Ba3HoCr4(PO4)8 (C2, no. 5)
functional: r²SCAN+U
incompressibility: 71 GPa

titanium vanadium germanide Ti3V2Ge3 (P6_3/mcm, no. 193)
functional: r2SCAN meta-GGA
incompressibility: 145 GPa

lutetium gallium oxide LuGaO3 (P6_3/mmc, no. 194)
functional: r2SCAN meta-GGA
incompressibility: 192 GPa

hafnium manganese antimonide HfMnSb2 (P-3m1, no. 164)
functional: DFT (PBEsol)
incompressibility: 75 GPa

Pr2Sn3Bi (Cmmm)
functional: r2SCAN meta-GGA
incompressibility: 56 GPa

GdTiSbO6 (Pna2_1, no. 33)
functional: r2SCAN meta-GGA
incompressibility: 183 GPa

Ca-Au compound CaAu (Pm-3m, no. 221)
functional: r2SCAN meta-GGA
incompressibility: 56 GPa

CuW7(P2O7)8 (P-1)
functional: r²SCAN+U
incompressibility: 60 GPa

Rb7O3F (Cmcm, no. 63)
functional: r2SCAN meta-GGA
incompressibility: 25 GPa

L21 Co2TaAl
functional: r2SCAN meta-GGA
incompressibility: 215 GPa

Rb2S5 (rubidium pentasulfide) (P2_12_12_1, no. 19)
functional: r²SCAN+rVV10
incompressibility: 16 GPa

lutetium copper molybdenum oxide Lu16Cu15MoO48 (P-1, no. 2)
functional: r²SCAN+U
incompressibility: 153 GPa